Computed values

PBEsol+DMFT predicts that Rh2CuAl in P4/mmm, tetragonal has a largest paramagnetic-state d-shell local moment at long times of 0.134 Bohr magnetons, a largest instantaneous d-shell magnetic moment of 1.154 Bohr magnetons and a quasiparticle mass renormalisation of 1.169.

PBEsol+D3(BJ)-ATM gives Al2Se5 in I4/m, tetragonal (+1% biaxial strain parallel to (001)) a theoretical minimum direct band gap of 1.908 eV.

HSEsol predicts that AlP in P42/mnm (+3% uniaxial strain along [001]) has a theoretical minimum direct band gap of 2.022 eV. Experimentally, unstrained AlP (zincblende, F-43m) has a smallest direct gap of 3.63 eV (4 K, optical).

SevenNet-0 (machine-learned potential) predicts that Sr3GeO4 in Amm2, orthorhombic (remark: without LO-TO splitting) has a highest phonon wavenumber at q = 0 (without LO–TO splitting) of 453 cm⁻¹.

LDA predicts that TiSe in P63/mmc (+0.5% uniaxial strain along [0001]) has a frequency of the lowest Γ-point optical mode (negative values denote imaginary frequencies) of 177.3 cm⁻¹.

AM05 predicts that Na3Ba2CaP2Sb in Amm2, orthorhombic has an average volume per atom of 28 A^3/atom.

PBEsol gives Hf4RhZn in P4/mmm, tetragonal ((001) biaxial strain, ε∥ = +3%, ε⊥ = 0) an electronic density of states near the Fermi level (within about 0.2 eV) of 0.624 states/eV per atom, a total energy per atom referenced to zero strain of 31.01 meV atom⁻¹ and a ⟨σ∥⟩ (tension positive) of 8.435 GPa.

r2SCAN gives SrCa2NSb in P4/mmm, tetragonal a harmonic average of the effective mass of holes over crystal directions of 0.220 m0.